formula & symmetry & system & theory & E$_{vac}$ − E$_{VBM}$ [eV] \\
\hline
Cd1 Mg1 S4 Zn2 & P3m1 & (11$\bar{2}$0) slab, 7.8-Å-thick slab & PBEsol & 6.1 \\
Hf1 Pt2 Se6 & C2/m & sheet, number of layers: 1 & PBE+D3(BJ) & 5.2 \\
scheelite-type PbMoO$_{4}$ & - & (001) slab, 9.2-Å-thick slab & HSE06@PBE & 8.0 \\
F2 H1 Na3 & C2/m & (100) slab, 10.0-Å-thick slab & HSE06@PBE & 5.3 \\